Simulation summary

entrance-channel complex of the gas-phase RuHF4 + BH3 → RuH2F3 + BH2F exchange reaction, total spin 3/2; ωB97X-D3(BJ); separation of the boron and fluorine atoms between which the reaction forms a bond 1.39 Å; B–F Mayer BO (bond made in the reaction) 0.87